[rVV10] Mo3S2Se3Te in Cm: volume = 21.2 Å³/atom
[HSE06] Ag2SiSe3 in Cmc21: volume = 25.1 Å³/atom